Simulation summary

With PBE+D3(BJ), we obtain for orthorhombic ReSSe (Imm2) a density of 8.852 g/cm³, a mean distance to the nearest neighbour of 2.427 Å, a lattice constant a of 3.138 Å, a lattice constant b of 24.41 Å, a lattice constant c of 5.824 Å and a mean distance from the Re site to its 6 nearest neighbours of 2.465 Å.
With DFT-PBEsol, we obtain for LuAgNb4O12 (P-1) a density of 4.525 g/cm³, a mean distance to the nearest neighbour of 1.873 Å, a lattice constant a of 5.911 Å, a lattice constant b of 7.400 Å, a lattice constant c of 7.603 Å and a mean distance from the Nb site to its 5 nearest neighbours of 1.948 Å.
With PBE+D3(BJ), we obtain for trigonal In3B5N8 (P3m1) a density of 4.643 g/cm³, a mean distance to the nearest neighbour of 1.813 Å, a lattice constant a of 2.648 Å, a lattice constant c of 30.06 Å and a mean distance from the In site to its first shell of neighbours of 2.296 Å.
Calculations on monoclinic PdPtNi6Si8 (Pm) with DFT-PBEsol yield a density of 7.254 g/cm³, a mean distance to the nearest neighbour of 2.294 Å, a lattice constant a of 5.255 Å, a lattice constant b of 3.366 Å, a lattice constant c of 11.37 Å and a β of the conventional cell of 90.00 °.
Calculations on ZnTe (F-43m) (+1.6% biaxial strain in the (001) plane) with DFT-PBEsol yield a density of 5.659 g/cm³, a mean distance to the nearest neighbour of 2.640 Å, a shortest distance from Te to its first shell of neighbours of 2.640 Å, a longest distance from Te to its first shell of neighbours of 2.640 Å and a strain normal to the (001) plane of -1.821 %. Measurements on unstrained ZnTe (sphalerite, F-43m) find a density of 5.68 g/cm³.
Calculations on orthorhombic MnCo3Pt2Pd2 (Pmmm) with DFT-PBEsol yield a density of 13.39 g/cm³, a mean distance to the nearest neighbour of 2.562 Å, a lattice constant a of 3.698 Å, a lattice constant b of 3.760 Å, a lattice constant c of 7.445 Å and a mean distance from the Co site to its 12 nearest neighbours of 2.617 Å.
With DFT-PBE, we obtain for Al4P3N (Amm2) a density of 2.495 g/cm³, a mean distance to the nearest neighbour of 2.158 Å, a lattice constant a of 3.692 Å, a lattice constant b of 7.427 Å, a lattice constant c of 10.43 Å and a mean distance from the N site to its 4 nearest neighbours of 2.061 Å.
With DFT-PBE, we obtain for CsCl-type RbI a density of 3.899 g/cm³, a mean distance to the nearest neighbour of 3.888 Å, a lattice constant a of 4.489 Å and a mean distance from the Rb site to its 8 nearest neighbours of 3.888 Å. When RbI (cubic, Fm-3m) is measured, the density is 3.55 g/cm³ (298 K).
Calculations on orthorhombic Ti4SiAl3 (Cmmm) with DFT-r2SCAN yield a density of 4.019 g/cm³, a mean distance to the nearest neighbour of 2.770 Å, a lattice constant a of 5.579 Å, a lattice constant b of 11.14 Å, a lattice constant c of 3.994 Å and a mean distance from the Si site to its 12 nearest neighbours of 2.790 Å.
Calculations on orthorhombic CsNbO3 (Amm2) with DFT-PBE yield a density of 4.702 g/cm³, a mean distance to the nearest neighbour of 2.092 Å, a lattice constant a of 3.654 Å, a lattice constant b of 7.216 Å, a lattice constant c of 7.336 Å and a mean distance from the Cs site to its 12 nearest neighbours of 3.319 Å.
With DFT-PBEsol, we obtain for cubic Ca2RuH6 (Fm-3m) a density of 3.444 g/cm³, a mean distance to the nearest neighbour of 1.886 Å, a lattice constant a of 7.122 Å and a mean distance from the Ru site to its 6 nearest neighbours of 1.705 Å. When it is measured, the density is 3.32 g/cm³ (fluorite-type metal lattice) and a = 7.24 Å (fluorite-type metal lattice, X-ray powder diffraction).
Calculations on BaWSb2 (I4/mmm) with DFT-PBEsol yield a density of 8.485 g/cm³, a mean distance to the nearest neighbour of 2.976 Å, a lattice constant a of 4.171 Å, a lattice constant c of 25.41 Å and a mean distance from the W site to its 8 nearest neighbours of 2.857 Å.
With DFT-PBEsol, we obtain for tetragonal Ga2PC2 (I4/mmm) a density of 5.646 g/cm³, a mean distance to the nearest neighbour of 1.966 Å, a lattice constant a of 3.044 Å, a lattice constant c of 12.34 Å and a mean distance from the P site to its 2 nearest neighbours of 1.835 Å.
With DFT-r2SCAN, we obtain for tetragonal ScAlO3 (I4/mcm) a density of 4.267 g/cm³, a mean distance to the nearest neighbour of 1.907 Å, a lattice constant a of 5.110 Å, a lattice constant c of 7.150 Å and a mean distance from the Sc site to its 4 nearest neighbours of 2.184 Å. As measured, ScAlO3 (perovskite, Pnma) has a density of 4.28 g/cm³.
With DFT-PBEsol, we obtain for orthorhombic PdPtNi6 (Pmm2) (AFM, alternating (100) planes) a density of 11.75 g/cm³ and a mean distance to the nearest neighbour of 2.487 Å.
With rVV10, we obtain for WPtS2Se2 (C2/m) a density of 7.798 g/cm³, a mean distance to the nearest neighbour of 2.478 Å, a lattice constant a of 12.54 Å, a lattice constant b of 3.549 Å, a lattice constant c of 6.438 Å and a β of the conventional cell of 116.7 °.
With DFT-PBE, we obtain for tetragonal BaCaV2O6 (P4/mmm) a density of 5.307 g/cm³, a mean distance to the nearest neighbour of 2.079 Å, a lattice constant a of 3.891 Å, a lattice constant c of 7.755 Å and a mean distance from the Ba site to its 12 nearest neighbours of 2.805 Å.
Calculations on trigonal AgInSn2 (P-3m1) with DFT-PBEsol yield a density of 7.554 g/cm³, a mean distance to the nearest neighbour of 2.853 Å, a lattice constant a of 4.524 Å, a lattice constant c of 5.705 Å and a mean distance from the Ag site to its 8 nearest neighbours of 2.853 Å.
Calculations on hexagonal TiMo2ReS8 (P-6m2) with rev-vdW-DF2 yield a density of 5.232 g/cm³, a mean distance to the nearest neighbour of 2.412 Å, a lattice constant a of 3.218 Å, a lattice constant c of 24.16 Å and a mean distance from the S site to its 3 nearest neighbours of 2.412 Å.
Calculations on 1T-TaS2 (P-3m1) with PBE+D3(BJ) yield a density of 7.342 g/cm³, a mean distance to the nearest neighbour of 2.466 Å, a lattice constant a of 3.327 Å, a lattice constant c of 5.782 Å and a mean distance from the Ta site to its 6 nearest neighbours of 2.466 Å. As measured, it has a density of 7.16 g/cm³ (1s, x-ray) and a = 3.346, c = 5.859 Å (1T).
Calculations on rock-salt InN with DFT-PBEsol yield a density of 8.523 g/cm³, a mean distance to the nearest neighbour of 2.324 Å, a lattice constant a of 4.648 Å and a mean distance from the N site to its 8 nearest neighbours of 2.565 Å. Experimentally, InN (P63mc) has a density of 6.88 g/cm³.
Calculations on ZrPb3C4 (Pm) (at 3 GPa) with DFT-PBEsol yield a density of 9.779 g/cm³, a mean distance to the nearest neighbour of 2.012 Å and a mean distance from the Pb site to its first shell of neighbours of 2.510 Å.
With DFT (LDA), we obtain for cubic KSc3VP4 (P-43m) (+2.4% equibiaxial strain in (001)) a density of 2.459 g/cm³, a mean distance to the nearest neighbour of 2.471 Å, a shortest distance from Sc to its first shell of neighbours of 2.571 Å, a longest distance from Sc to its first shell of neighbours of 2.579 Å and a strain normal to the (001) plane of -3.206 %.
Calculations on cubic CsKSnCl6 (F-43m) (uniaxial strain ∥ [001]: -1.6%) with DFT-PBE yield a density of 2.889 g/cm³, a mean distance to the nearest neighbour of 2.748 Å, a shortest distance from Sn to its first shell of neighbours of 2.470 Å, a longest distance from Sn to its first shell of neighbours of 2.479 Å and a mean transverse strain of 0.546 %.
With DFT-PBE, we obtain for hexagonal HgZnSe2 (P6_3mc) a density of 6.501 g/cm³, a mean distance to the nearest neighbour of 2.545 Å, a lattice constant a of 4.233 Å, a lattice constant c of 13.96 Å and a mean distance from the Se site to its 4 nearest neighbours of 2.605 Å.
With PBE+D3(BJ), we obtain for trigonal Mo4SSe5Te2 (P3m1) (ordering with P3m1 symmetry, 15% of pairs unlike) a density of 7.218 g/cm³, a mean distance to the nearest neighbour of 2.542 Å, a lattice constant a of 3.314 Å and a lattice constant c of 25.79 Å.
With DFT-PBEsol, we obtain for tetragonal PdPtGaAl (P4mm) a density of 11.49 g/cm³, a mean distance to the nearest neighbour of 2.637 Å, a lattice constant a of 3.062 Å, a lattice constant c of 6.137 Å and a mean distance from the Pt site to its 8 nearest neighbours of 2.657 Å.
Calculations on orthorhombic Ta2WSi6 (C222) with DFT-PBEsol yield a density of 9.423 g/cm³, a mean distance to the nearest neighbour of 2.547 Å, a lattice constant a of 4.699 Å, a lattice constant b of 8.214 Å, a lattice constant c of 6.521 Å and a mean distance from the W site to its 10 nearest neighbours of 2.662 Å.
Calculations on trigonal Mo2W2Se7Te (P3m1) with PBE+D3(BJ) yield a density of 8.443 g/cm³, a mean distance to the nearest neighbour of 2.550 Å, a lattice constant a of 3.307 Å, a lattice constant c of 25.75 Å and a mean distance from the Mo site to its 6 nearest neighbours of 2.534 Å.
Calculations on elpasolite Cs2NaYCl6 with DFT-PBEsol yield a density of 3.242 g/cm³, a mean distance to the nearest neighbour of 2.848 Å, a lattice constant a of 10.65 Å and a mean distance from the Y site to its 6 nearest neighbours of 2.603 Å. Experimentally, Cs2NaYCl6 (Fm-3m) has a = 10.732 Å (elpasolite (cubic K2NaAlF6 type), powder X-ray diffraction).
With rev-vdW-DF2, we obtain for GeScSb3Te7 (P3m1) a density of 6.120 g/cm³, a mean distance to the nearest neighbour of 2.978 Å, a lattice constant a of 4.255 Å, a lattice constant c of 23.82 Å and a mean distance from the Sc site to its 6 nearest neighbours of 2.957 Å.
With DFT-PBE, we obtain for cubic TiCrCo4 (F-43m) (-0.75% equibiaxial strain in (001)) a density of 7.713 g/cm³, a mean distance to the nearest neighbour of 2.455 Å, a shortest distance from Cr to its first shell of neighbours of 2.731 Å, a longest distance from Cr to its first shell of neighbours of 2.863 Å and a strain normal to the (001) plane of 0.552 %.